Calculated properties

Formula  Symmetry  Case  Functional  Remark  Result
monoclinic Ge2SO3  No. 8  -  rVV10  -  electron effective mass 0.28 m0
Sc2Zn  Cmcm  -  GGA-PBEsol  -  frequency of the lowest Γ-point optical mode (negative values denote imaginary frequencies) 42.88 cm^-1
tetragonal Fe2CoZn  No. 99  -  TPSS  -  density of states N(E) averaged over approximately E_F ± 0.2 eV 0.732 states/eV per atom; avg. Fermi velocity v_F 2.582 10⁵ m/s; spin polarization near E_F -54.94 %; maximum local spin moment 2.592 μ_B
orthorhombic Al5PAs2Sb2  No. 44  -  GGA-PBEsol  without LO-TO splitting  ω_max(Γ) 414 cm^-1
monoclinic Pb2SnCdSe4  No. 6  -  MACE-MPA-0 (machine-learned potential)  without LO-TO splitting  ω_max(Γ) 175 cm^-1
monoclinic Tl4AgBr3I2  No. 12  -  rev-vdW-DF2  -  electron effective mass 0.45 m0
hexagonal Ir2PbGe  No. 187  -  RPA@r2SCAN  -  mixing enthalpy with respect to P63/mmc IrPb and P63/mmc IrGe 71.05 meV per atom
tetragonal NiAgTe  No. 129  using the NiCuTe cell parameters  PBEsol+DMFT  -  max. long-lived d moment (PM state) 0.060 μ_B; largest unscreened (instantaneous) d-shell local moment 0.910 μ_B; quasiparticle mass renormalization 1.220